First-principles data

crystal	space group	system	method	remark	result
TlSnBr3	R3c	-	DFT (PBEsol)	-	lattice constant a 7.928 Å; lattice constant c 19.88 Å
BaRuAs	P4/nmm	-	DFT (r2SCAN)	-	volume 29.2 Å³ per atom
tetragonal Pt$_{3}$Al	I4/mcm	W$_{\mathrm{Pt}}$ defect (site 1 of 2), 1 in 24	rev-vdW-DF2	doubtful: it includes the strain energy of another functional's geometry	substitution energy 1.23 eV
tetragonal Ca$_{5}$Pd$_{4}$Ag(101)	P4/mmm	13.7 Å film	hybrid DFT (HSE06)	-	work function 3.33 eV
hexagonal InSb$_{2}$	P6/mmm	-	r2SCAN+rVV10	-	density of states within about 0.4 eV of the Fermi level 0.497 states/eV per atom
monoclinic YCu$_{4}$Ga$_{8}$	C2/m	neutral C$_{\mathrm{i}}$ defect, 26-atom cell	DFT (r2SCAN)	-	largest shift of a host atom 0.142 Å
orthorhombic Mg$_{3}$LaY$_{2}$Ir$_{3}$(010)	Amm2	18.8 Å film	DFT (PBEsol)	-	density of states within about 0.2 eV of the Fermi level 0.469 states/eV per atom
tetragonal BeCN$_{2}$(110)	I-42d	5.4 Å film	HSEsol	-	electron affinity 1.30 eV